{"compound": "dissociative electron ionisation of an isolated HfF2Cl2 molecule giving neutral HfF2Cl, Cl⁺ and 2 outgoing electrons", "method": "B2GP-PLYP-D3(BJ)//ωB97X-D3(BJ)", "remark": "not checked against measurements", "thermochemical threshold energy at 0 K [eV]": 18.17}
{"compound": "a-Si3N4 surface bearing 4.3 NH2 groups and 4.3 NH groups per nm²", "system": "reaction [C2H2N3]* + HfCl4 → Cl* + [C2H2N3]HfCl3 at a full inhibitor layer of 1,2,4-triazole (bound by triazole + NH2* → C2H2N3* + NH3; 3.4 per nm²), less one molecule per cell,, at a gas pressure of 10 Pa, in a 1.16 nm² simulation cell", "method": "transition-state theory on rev-vdW-DF2//r2SCAN+rVV10", "remark": "not checked against measurements; from a constrained structure, not a true saddle; its edge-sharing tetrahedra may be unusually reactive; one patch of a glass that a learned potential made; the slab has a lower form; with estimated vibrations", "log10 of the net rate per site in s⁻¹, ignoring competing reactions (150 °C)": -13.7, "log10 of the net rate per site in s⁻¹, ignoring competing reactions (250 °C)": -8.6, "log10 of the net rate per site in s⁻¹, ignoring competing reactions (350 °C)": -5.1}
{"compound": "low-density amorphous InGaZnO4 (4.75 g/cm³)", "system": "O atom (bonded to 1 In, 1 Ga and 1 Zn; 3.89 Å from the defect) at interstitial H (charge +1; as a hydroxyl; nearest metals Zn at 2.3 Å, Zn at 2.4 Å, In at 2.6 Å, Zn at 2.7 Å and Ga at 2.9 Å)", "method": "DFT-r2SCAN", "remark": "such values missed their lab check; a learned potential made the glass", "quadrupole coupling C_Q of ¹⁷O [MHz]": -5.28, "field-gradient asymmetry η": 0.89}
{"compound": "Mo(PF2)2(PF3)* → Mo(PF2)2* + PF3* on Mo(110)", "method": "rev-vdW-DF2", "remark": "the saddle is mainly another motion than the bond's breaking; a reactant or product has no intact minimum; further bonds break past the saddle", "Mo-F distance in the transition state (breaking bond) [Å]": 2.29, "magnitude of the transition state's imaginary frequency (rigid slab) [cm-1]": 159, "net Bader charge on the adsorbate in the transition state [e]": -1.35, "zero-point correction to the forward barrier [eV]": -0.01}
{"compound": "methylated amorphous SiO2 with 2.8 Si-CH3/nm² and 1.4 OH/nm² (model of SiOCH)", "system": "inhibitor layer of (diethylamino)trimethylsilane (bound by SiMe3(NEt2) + H* → SiC3H9* + C4H11N), 1.45 nm² supercell", "method": "optB88-vdW//r2SCAN+rVV10", "remark": "r2SCAN+rVV10 missed its lab check on layers' densities and losses; another form might fill its gaps; one patch of a glass that a learned potential made; the slab may have a lower form", "saturation coverage (until sites run out or further molecules gain over 0.5 eV less than the first) [molecules per nm²]": 0.7}
{"compound": "clean m-HfO2(001)", "system": "surface O atom (bonded to Hf, and to C of the adsorbate; 0.4 Å above the adsorbate-free surface's top heavy atom) beside reacted acetic acid (split into C2H3O (on Hf and O) and OH (on Hf)), 0.95 nm⁻² coverage", "method": "r2SCAN on r2SCAN+rVV10 geometries", "remark": "the surface is metastable, as it has a lower form; other products may be lower", "Bader charge of O (ground state) [e]": -1.29, "Bader charge of O (with the core hole, counting its charge) [e]": -0.75}
{"compound": "electron-induced dipolar dissociation of gaseous RuFCl into Cl⁻ and RuF⁺", "method": "r2SCAN-D4//ωB97X-D3(BJ)", "remark": "not checked against measurements", "thermochemical threshold energy at 0 K [eV]": 9.09}
{"compound": "hexagonal AlCuY", "space_group": "P-62m", "system": "relaxed using the r2SCAN functional", "method": "DFT-HSE06", "product ρλ of resistivity and mean free path (constant mean free path, along a) [×10⁻¹⁶ Ω m²]": 17.2, "product ρλ of resistivity and mean free path (constant mean free path, along c) [×10⁻¹⁶ Ω m²]": 11.5, "product ρλ of resistivity and mean free path (constant mean free path, from the conductivity's mean over directions) [×10⁻¹⁶ Ω m²]": 14.8}
{"compound": "orthorhombic BiPbPd2", "space_group": "Cmc21", "system": "geometry optimized at the r²SCAN level, axis convention b < a < c", "method": "r2SCAN with spin–orbit coupling", "product ρλ of resistivity and mean free path (constant mean free path, along a) [×10⁻¹⁶ Ω m²]": 20.8, "product ρλ of resistivity and mean free path (constant mean free path, along b) [×10⁻¹⁶ Ω m²]": 20.9, "product ρλ of resistivity and mean free path (constant mean free path, along c) [×10⁻¹⁶ Ω m²]": 29.4, "product ρλ of resistivity and mean free path (constant mean free path, from the conductivity's mean over directions) [×10⁻¹⁶ Ω m²]": 23.1}
{"compound": "cubic BN", "space_group": "F-43m", "system": "O_{i} defect, neutral point defects, number density 1·10²⁰ cm⁻³", "method": "r2SCAN + T-matrix and Boltzmann transport", "remark": "this method missed its lab check", "mean phonon-defect scattering rate (3 THz) [ns⁻¹]": 0.25, "mean phonon-defect scattering rate (4 THz) [ns⁻¹]": 0.96, "mean phonon-defect scattering rate (6 THz) [ns⁻¹]": 12, "mean phonon-defect scattering rate (8 THz) [ns⁻¹]": 180, "mean phonon-defect scattering rate (12 THz) [ns⁻¹]": 91, "mean phonon-defect scattering rate (16 THz) [ns⁻¹]": 100}
{"compound": "Bi_i in amorphous Si3N4", "system": "charge +1, Fermi level at the gap centre, ⟨lowest-energy site⟩ averaged over the simulation cells", "method": "DD-PBE0 on r2SCAN geometries", "remark": "not checked against measurements; a learned potential made the glass; the guest binds to a flaw of the glass in some cells", "solution energy (against a free Bi atom) [eV]": 1.30}
{"compound": "a-InGaO (In:Ga = 1:2)", "system": "In atom (neighbours O at 2.09, 2.18, 2.20 and 2.42 Å; nearest metal Ga at 3.09 Å; 2.07 Å from the defect) with the most spin in its sphere at an O vacancy (charge +1; the missing O was bonded to 1 In and 2 Ga; nearest metals In at 2.1 Å, Ga at 2.3 Å, Ga at 2.4 Å, In at 3.1 Å and Ga at 3.5 Å)", "method": "HSE06 on r2SCAN geometries", "remark": "not checked against measurements; a learned potential made the glass; this method's Ga and In couplings were 30 to 70% too small in two measured radicals; the isotropic part lacks core polarization; this form is never the stable one in HSE06", "isotropic ¹¹⁵In hyperfine coupling [MHz]": 6527, "principal ¹¹⁵In hyperfine value (smallest in size) [MHz]": 6437, "principal ¹¹⁵In hyperfine value (middle in size) [MHz]": 6442, "principal ¹¹⁵In hyperfine value (largest in size) [MHz]": 6703}
{"compound": "Si(100)-2×1 with the dangling bond of every dimer atom saturated by one Cl", "system": "etch step (*Si)2(*SiCl)SnCl + HCl(g) → (*Si)(*SiCl)SnCl2 + *SiH (HCl breaking the Sn-Si back bond; Sn in place of the reacting Si atom), 1.18 nm² surface cell", "method": "rev-vdW-DF2//r2SCAN+rVV10", "remark": "not checked against measurements", "adsorption energy before reaction (negative if bound) [eV]": -0.19, "reaction energy (from the separated reactants to the product) [eV]": 0.18}
{"compound": "aqueous-phase scission of the Si-O linkage by H3PO4 in the Si(CH3)(OH)2-OSi(OH)3 cluster representing a low-κ SiCOH dielectric", "system": "with 3 extra explicit water molecules and 1 M etchant, via an associative route", "method": "LC-ωPBE-D3(BJ)/SMD//B3LYP-D4", "remark": "this method missed its lab check", "Gibbs energy of the reactant complex relative to the separated reactants (25 °C) [kJ/mol]": 20.2, "Gibbs energy of the intermediate relative to the separated reactants (adduct, 25 °C) [kJ/mol]": 73.2, "Gibbs energy of the second transition state relative to the separated reactants (Si-O breaks and H transfer, 25 °C) [kJ/mol]": 84.0, "Gibbs energy of the product complex relative to the separated reactants (25 °C) [kJ/mol]": 18.3}
{"compound": "HF adsorbed at 1.0 nm⁻² on hydroxylated bixbyite Y2O3(111) bearing 3.1 bridge-bonded OH per nm²", "system": "removal of one surface atom as H2O(g), 1.94 nm² surface cell", "method": "rev-vdW-DF2//r2SCAN+rVV10", "remark": "not checked against measurements; an upper bound", "removal energy (at the easiest site found, with any ligands taken from the surface) [eV]": 1.45}
{"compound": "the gas-phase dissociative ionization e⁻ + RuF2Cl → RuFCl + F⁺ + 2 e⁻", "method": "ωB97M-V//ωB97X-D3(BJ)", "remark": "not checked against measurements", "thermochemical threshold energy at 0 K [eV]": 20.79}
{"compound": "Rh(CH2CHCH2)2 adsorbed on the Rh(111) surface precovered with 5.7 × 10^14 CO/cm²", "system": "surface cell area 1.57 nm²", "method": "rev-vdW-DF2", "net Bader charge on the adsorbate [e]": 0.31, "work function change on adsorption [eV]": -0.87, "highest harmonic wavenumber of the adsorbate [cm-1]": 3106}
{"compound": "aluminum-doped wurtzite ZnO (12.5% of the cation sites) with 6.25% compensating cation vacancies", "system": "σ = 0, single SQS configuration, Zn39Al6O48", "method": "DFT-HSE06", "remark": "not checked against measurements", "lattice constant a [Å]": 3.229, "lattice constant c [Å]": 5.170}
{"compound": "trigonal Al3Pd2", "space_group": "P-3m1", "system": "complex of one Pd atom on an Al site and one Al vacancy", "method": "PBEsol + transition-state theory with r2SCAN vibrations", "remark": "the same calculation in r2SCAN missed its lab check on diffusion in compounds; its lowest form is 2 × Al vacancy plus Pd interstitial; a lower path may exist", "log10 of the defect's own diffusion coefficient in cm²/s at 300 °C (along c)": -11.2}
{"compound": "H-covered Ge(001)-2×1", "system": "neutral Sn atom on Ge's site, 1.28 nm² cell", "method": "r2SCAN+rVV10", "mean length of the Sn atom's bonds to the host (in the sixth atomic layer) [Å]": 2.58, "mean length of the Sn atom's bonds to the host (in the ninth atomic layer) [Å]": 2.58}
{"compound": "a-InGaZnO (In:Ga:Zn = 4:2:3)", "system": "O atom (neighbours Ga at 1.83 Å (which has 4 O), In at 2.19 Å (6 O), In at 2.24 Å (6 O), Zn at 2.33 Å (5 O)), non-defective cell, melt-quench realization 3", "method": "LAK ΔSCF on r2SCAN geometries", "remark": "not checked against measurements; a learned potential made the glass", "core-level O 1s binding-energy shift (relative to its element's mean in the defect-free film) [eV]": 0.08}
{"compound": "Σ75 52.2° asymmetric (3 -4 0)/(2 -11 10) GB in fcc Cu with segregated N", "system": "lowest configuration found in the search, areal density 4.17 solute atoms/nm²", "method": "DFT-r2SCAN", "remark": "the solute changed the boundary's structure", "shortest N-Cu distance [Å]": 1.89, "mean Bader charge of the N solute atoms [e]": -1.24, "mean Voronoi volume of the N solute atoms [Å³]": 8.2}
{"compound": "gaseous Si(CH3)3(OC(CH3)(CHC(CH3)(O)))", "method": "PBE0-D3(BJ)", "dipole moment [D]": 4.29, "HOMO energy [eV]": -6.84, "calculated HOMO-LUMO gap [eV]": 5.85, "zero-point energy [kJ/mol]": 587.0, "standard entropy at 298 K [J/(mol K)]": 519}
{"compound": "gas-phase ion-pair formation e⁻ + ZnCl(OPh) → Zn(OPh)⁺ + Cl⁻ + e⁻", "method": "r2SCAN-D4//ωB97X-D3(BJ)", "remark": "not checked against measurements; a ground state's spin is unsure", "thermochemical threshold energy at 0 K [eV]": 8.33}
{"compound": "AlN(10-10), with one F on each top Al and one H on each top N", "system": "Cl atom (bonded to Hf; one of 4 alike) of intact adsorbed HfCl4, 1.08 nm⁻² coverage", "method": "PBEsol ΔSCF on r2SCAN+rVV10 geometries", "remark": "its lab check passed, but had no case like this", "core-level Cl 2p3/2 binding energy (from the vacuum level of the adsorbate-free surface, calibrated to one measured line) [eV]": 204.44}
{"compound": "LiRuGa2", "space_group": "Fm-3m", "system": "averaged over orientations, single crystal with fully diffuse surfaces", "method": "r2SCAN + a Boltzmann size-effect model", "remark": "not checked against measurements; its bulk resistivity comes from a calculation that missed its lab check", "square-wire resistivity at 295 K (5 nm wide) [μΩ cm]": 40.1, "square-wire resistivity at 295 K (10 nm wide) [μΩ cm]": 31.3, "square-wire resistivity at 295 K (20 nm wide) [μΩ cm]": 27.1, "square-wire resistivity at 295 K (50 nm wide) [μΩ cm]": 24.7}
{"compound": "the gas-phase ligand exchange WF6 + SiH(CH3)3 → WHF5 + SiF(CH3)3", "method": "transition-state theory with Eckart tunneling on r2SCAN-D4//ωB97X-D3(BJ)", "remark": "not checked against measurements; part of the path wasn't followed, so the barrier may be higher", "log10 of the rate constant in cm³ molecule⁻¹ s⁻¹ (100 °C, high-pressure limit)": -25.4, "log10 of the rate constant in cm³ molecule⁻¹ s⁻¹ (200 °C, high-pressure limit)": -23.1, "log10 of the rate constant in cm³ molecule⁻¹ s⁻¹ (300 °C, high-pressure limit)": -21.5, "log10 of the rate constant in cm³ molecule⁻¹ s⁻¹ (400 °C, high-pressure limit)": -20.4}
{"compound": "cubic Cu2LiSi", "space_group": "Fm-3m", "system": "monocrystalline, zero surface specularity, mean over crystallographic orientations", "method": "PBEsol + a Boltzmann size-effect model", "remark": "not checked against measurements; its bulk resistivity comes from a calculation that missed its lab check", "thin-film resistivity at 295 K (5 nm thick) [μΩ cm]": 13.3, "thin-film resistivity at 295 K (10 nm thick) [μΩ cm]": 9.46, "thin-film resistivity at 295 K (20 nm thick) [μΩ cm]": 7.32, "thin-film resistivity at 295 K (50 nm thick) [μΩ cm]": 5.96}
{"compound": "loss of H⁻ from SiH3(OH) on gas-phase electron attachment to leave neutral SiH2(OH)", "method": "r2SCAN-D4//ωB97X-D3(BJ)", "remark": "not checked against measurements", "thermochemical threshold energy at 0 K [eV]": 3.05}
{"compound": "loss of Br⁻ from SbOBr3 on gas-phase electron attachment to leave neutral SbOBr2", "method": "r2SCAN-D4//ωB97X-D3(BJ)", "remark": "not checked against measurements", "thermochemical threshold energy at 0 K [eV]": -1.15}
{"compound": "polar orthorhombic (Pca21) ZrO2 with Gd on 12.5% of the cation sites, Ge on 6.25% of the cation sites and compensating vacancies on 3.12% of the O sites", "system": "stress-free, one quasi-random Zr26Gd4Ge2O62 cell", "method": "r2SCAN+rVV10", "remark": "the polar phase is strongly distorted", "mean Born effective charge of Gd [e]": 4.06, "mean Born effective charge of Zr [e]": 5.31, "mean Born effective charge of Ge [e]": 3.93, "mean Born effective charge of O [e]": -2.62}
{"compound": "gaseous GaC4H13N2 in the saturated vapor over solid Ga2(C2H7N2)2(Me)4 (C2H7N2 has SMILES CN(C)[NH-])", "system": "molecular crystal, space group P-1, Z = 1 in the primitive cell", "method": "rev-vdW-DF2", "remark": "this method missed its lab check on differences between like compounds; melting and decomposition are ignored; this method overstates metal-organics' vapor pressures, on average over tenfold; this functional's sublimation energies depend on the pseudopotentials", "mole fraction (at the temperature where the vapor pressure is 1 Torr)": 1.2e-05}